{"formula": "GaNi₄Zr", "sg": "F4̄3m", "case": "neutral point defect Zr_Ni, 24-atom cell", "xc": "DFT-PBEsol", "mean density of states in a window of roughly ±0.4 eV centred on E_F [states/eV per atom]": 0.706}
{"formula": "GaSi₂Ta₅", "sg": "I4/mcm", "case": "neutral point defect Si_Ga, 32-atom cell", "xc": "DFT-HSE06", "mean density of states in a window of roughly ±0.4 eV centred on E_F [states/eV per atom]": 0.227}
{"formula": "Al₄La₂Pd₃Pt", "sg": "P4̄m2", "xc": "HISS", "mean density of states in a window of roughly ±0.4 eV centred on E_F [states/eV per atom]": 0.584}
{"formula": "Au₂MgY", "sg": "Fm3̄m", "xc": "r2SCAN+SOC", "mean density of states in a window of roughly ±0.4 eV centred on E_F [states/eV per atom]": 0.470}
{"formula": "Pt₂S₃Se₂TaTe", "sg": "Cm", "xc": "r2SCAN+rVV10", "mean density of states in a window of roughly ±0.4 eV centred on E_F [states/eV per atom]": 0.256}
{"formula": "AlCNb₂ MAX phase", "case": "point defect Lu_Nb, 1 in 16", "xc": "DFT-HSE06", "mean density of states in a window of roughly ±0.4 eV centred on E_F [states/eV per atom]": 0.283}
{"formula": "Ge₂Ni₄Si₂Zr₃", "sg": "C2/m", "xc": "DFT-PBEsol", "remark": "doubtful: it relaxed to a cell whose proportions differ from the given one's by over 8%", "mean density of states in a window of roughly ±0.4 eV centred on E_F [states/eV per atom]": 0.409}
{"formula": "AgAlCo₆Cu₆", "sg": "Pm", "xc": "DFT-PBEsol", "mean density of states in a window of roughly ±0.4 eV centred on E_F [states/eV per atom]": 0.692, "spin polarization around the Fermi energy [%]": -52.76, "maximum spin magnetic moment on a single atom [μ_B]": 1.711, "ΔH_mix relative to Co₃AgCu₃ (R3m) and Co₃AlCu₃ (R3m) [meV atom⁻¹]": -30.25}
{"formula": "CuIr₄", "sg": "I4/m", "xc": "rMS-RPBEl", "mean density of states in a window of roughly ±0.4 eV centred on E_F [states/eV per atom]": 0.919}
{"formula": "Co₂Hf₅Sb", "sg": "Fmmm", "case": "point defect Mo_Hf (3-fold site), 1 in 20", "xc": "DFT-r2SCAN", "mean density of states in a window of roughly ±0.4 eV centred on E_F [states/eV per atom]": 0.879}
{"formula": "Cu2SiTe4", "sg": "I-42m", "xc": "MS-PBEl", "mean density of states in a window of roughly ±0.4 eV centred on E_F [states/eV per atom]": 0.589}
{"formula": "N₆TiZr₅", "sg": "P3̄m1", "xc": "r2SCAN-L", "mean density of states in a window of roughly ±0.4 eV centred on E_F [states/eV per atom]": 0.358}